When AlBN2 in C2/m is calculated with LDA, the computed smallest direct gap is 3.208 eV. We ran HSE03 on Bi3SbTe6 in R3m ((0001) plane strained biaxially by -1%) and found that its computed electronic band gap is 0.63 eV.